## Li4Al3Ge3O12Cl (P-43n, no. 218)
r2SCAN meta-GGA results
E_form: -2.46 eV atom⁻¹

## LaSiI (R-3m, no. 166)
r2SCAN+rVV10 results
E_form: -1.28 eV atom⁻¹

## PbPo(BO3)2 (R-3, no. 148)
r2SCAN meta-GGA results
E_form: -1.88 eV atom⁻¹

## SrGaN (P4/nmm, no. 129)
r2SCAN meta-GGA results
E_form: -0.72 eV atom⁻¹

## CsK2OI (P4/mmm)
r2SCAN+rVV10 results
E_form: -1.41 eV atom⁻¹

## PNS2 (P1, no. 1)
r2SCAN+rVV10 results
E_form: -0.14 eV atom⁻¹

## ZnMn2O3 (Imm2)
r2SCAN+U results
E_form: -1.87 eV atom⁻¹

## SrCuH3 (Pm-3m, no. 221)
r2SCAN meta-GGA results
E_form: -0.37 eV atom⁻¹

## Rb3YP2 (Ibam, no. 72)
r2SCAN meta-GGA results
E_form: -0.80 eV atom⁻¹

## CsCa(CO3)F (P-6m2, no. 187)
r2SCAN meta-GGA results
E_form: -2.55 eV atom⁻¹

## YRh3Si2 (P6/mmm)
r2SCAN+rVV10 results
E_form: -1.08 eV atom⁻¹

## HoCuPF (P4/nmm, no. 129)
r2SCAN meta-GGA results
E_form: -2.16 eV atom⁻¹

## ScOI (scandium oxyiodide) (P4/nmm, no. 129)
optB86b-vdW results
E_form: -2.65 eV atom⁻¹

## SnSbBr (P3m1)
r2SCAN+rVV10 results
E_form: -0.28 eV atom⁻¹

## HfTiH3 (Cmme, no. 67)
r2SCAN meta-GGA results
E_form: -0.49 eV atom⁻¹

## N-Nb2O5 (C2/m)
r2SCAN meta-GGA results
E_form: -2.88 eV atom⁻¹
experimental value: Nb2O5 (phase not stated): formation enthalpy -442 kcal/mol

## Cs3PdF5 (Pnma, no. 62)
r2SCAN+rVV10 results
E_form: -2.51 eV atom⁻¹

## Ba2Rh2I (P63/mmc)
r2SCAN meta-GGA results
E_form: -0.84 eV atom⁻¹

## TlNbOF4 (C2, no. 5)
r2SCAN+rVV10 results
E_form: -2.95 eV atom⁻¹

## YCdSn (I4/mmm, no. 139)
r2SCAN meta-GGA results
E_form: -0.60 eV atom⁻¹

## In4Sn (R-3m)
r2SCAN meta-GGA results
E_form: 0.02 eV atom⁻¹

## Na2SrCdSb2 (Pmc21, no. 26)
r2SCAN meta-GGA results
E_form: -0.78 eV atom⁻¹

## LaCo2B2C (I4/mmm), no spin
r2SCAN meta-GGA results
E_form: -0.27 eV atom⁻¹

## Sc2IrIn (P4/mmm)
r2SCAN meta-GGA results
E_form: -0.83 eV atom⁻¹